hexagonal gallium mononitride, iridium in an interstitial position (Ir_{i}), spin magnetic moments of 0 and 1 μB in charge states +3 and +2, respectively, metastable in charge state +2 / HSE06 + one-dimensional multiphonon theory (remark: one charge is never the lowest (negative U); the carrier changes its orbital on the way; from an extrapolated curve; other routes probably dominate; such values missed their lab check badly, and real capture can be far faster) / direct nonradiative multiphonon electron capture cross section at room temperature, initial charge state +3 9.4e-16 cm² / direct nonradiative multiphonon electron capture cross section at T = 150 K, initial charge state +3 1.1e-15 cm² / direct nonradiative multiphonon electron capture cross section at T = 450 K, initial charge state +3 9.1e-16 cm² / direct multiphonon rate coefficient for electron capture at room temperature into the defect with initial charge q = +3 2.4e-08 cm³/s / apparent activation energy for thermally activated electron capture, from σn(T) near 300 K, capture at charge +3 0.00 eV
baddeleyite-type hafnium(IV) oxide, iridium in an interstitial position (Ir_{i}), total spin moment of 1 μB in the +4 charge state and 0 μB in the +3 charge state / HISS + one-dimensional multiphonon theory with HSE06 coupling (remark: an unsure charge correction; the host also self-traps holes; the repulsion is overstated; such values missed their lab check badly, and real capture can be far faster) / direct nonradiative multiphonon hole capture cross section at room temperature, initial charge state +3 3.2e-22 cm²
elemental silicon-I, substitutional sulfur dopant next to nickel in an interstitial position (S_{Si}–Ni_{i}), total spin moment of 0 μB in the +2 charge state and 1 μB in the +1 charge state / r2SCAN + one-dimensional multiphonon theory with HSE06 coupling (remark: other routes probably dominate; such values missed their lab check badly, and real capture can be far faster) / direct nonradiative multiphonon hole capture cross section at room temperature, initial charge state +1 1.2e-16 cm²
beta-Si3N4 (space group P63/m), interstitial Fe, net spin 2 μB at charge 0 and 3 μB at charge -1, in a metastable form at charge 0 / HISS + one-dimensional multiphonon theory with HSE06 coupling (remark: a lower electronic state was found; from an extrapolated curve; other routes probably dominate; depends on where the coupling is taken; such values missed their lab check badly, and real capture can be far faster) / direct nonradiative multiphonon hole capture cross section at room temperature, initial charge state -1 6e-22 cm²
4H-carborundum, fluorine-for-carbon substitution (FC), k configuration on the C sublattice, M(q = +2) = 1 μ_B, M(q = +1) = 0 μ_B / HISS + one-dimensional multiphonon theory with HSE06 coupling (remark: one charge is never the lowest (negative U); from an extrapolated curve; such values missed their lab check badly, and real capture can be far faster) / direct nonradiative multiphonon hole capture cross section at room temperature, initial charge state +1 6.8e-18 cm²
sapphire (aluminum(III) oxide), rhodium-for-aluminum substitution (RhAl), total spin moment of 1 μB in the -3 charge state and 0 μB in the -4 charge state / DD-r2SCAN + one-dimensional multiphonon theory with HSE06 coupling (remark: one charge is never the lowest (negative U); an unsure charge correction; the repulsion is overstated; depends on where the coupling is taken; such values missed their lab check badly, and real capture can be far faster) / direct nonradiative multiphonon electron capture cross section at room temperature, initial charge state -3 2e-20 cm²
α-quartz silicon(IV) oxide (space group No. 154), antimony-for-silicon substitution (SbSi), spin magnetic moments of 1 and 0 μB in charge states 0 and -1, respectively, metastable in charge state 0 / HISS + one-dimensional multiphonon theory with HSE06 coupling (remark: such values missed their lab check badly, and real capture can be far faster) / direct nonradiative multiphonon electron capture cross section at room temperature, initial charge state 0 2.3e-22 cm²
beta-gallium sesquioxide (space group No. 12), arsenic-for-oxygen substitution (AsO), O sublattice position coordinated by 3 Ga atoms, mean separation 1.91 Å, total spin magnetization 1 μB (charge state 0), 0 μB (charge state -1) / DD-r2SCAN + one-dimensional multiphonon theory with HSE06 coupling (remark: one charge is never the lowest (negative U); such values missed their lab check badly, and real capture can be far faster) / direct nonradiative multiphonon electron capture cross section at room temperature, initial charge state 0 1.7e-16 cm²
InGaZnO4 (space group P2/m), interstitial Ga, with its cations ordered, net spin 1 μB at charge +2 and 0 μB at charge +1, in a metastable form at charge +1 / r2SCAN + one-dimensional multiphonon theory with HSE06 coupling (remark: one charge is never the lowest (negative U); the same atoms are lower as another defect; near or past the s-wave limit, so it only shows fast capture; such values missed their lab check badly, and real capture can be far faster) / direct nonradiative multiphonon electron capture cross section at room temperature, initial charge state +2 1.4e-13 cm²
m-zirconium(IV) oxide, osmium-for-zirconium substitution (OsZr), spin magnetic moments of 0 and 1 μB in charge states -2 and -3, respectively, metastable in charge state -2 / HSE06 + one-dimensional multiphonon theory (remark: a lower electronic state was found; one charge is never the lowest (negative U); such values missed their lab check badly, and real capture can be far faster) / direct nonradiative multiphonon electron capture cross section at room temperature, initial charge state -2 1.5e-19 cm² / direct nonradiative multiphonon electron capture cross section at T = 150 K, initial charge state -2 5.3e-21 cm² / direct nonradiative multiphonon electron capture cross section at T = 450 K, initial charge state -2 9.3e-19 cm² / direct multiphonon rate coefficient for electron capture at room temperature into the defect with initial charge q = -2 1e-12 cm³/s / apparent activation energy for thermally activated electron capture, from σn(T) near 300 K, capture at charge -2 0.12 eV